DFT (PBEsol) run on Al2ScGaN4 (Cm, monoclinic) finished: cell volume per atom = 9.3 A^3/atom
DFT (PBEsol) run on Nb3C (Cmcm, orthorhombic) finished: cell volume per atom = 14.1 A^3/atom
r2SCAN-L run on Rh3Ni3Sc2B4 (Cmmm, orthorhombic) finished: cell volume per atom = 11.7 A^3/atom
PET-MAD-S 1.6 (machine-learned potential) run on Nb2CN (Pmmn) finished: cell volume per atom = 11.2 A^3/atom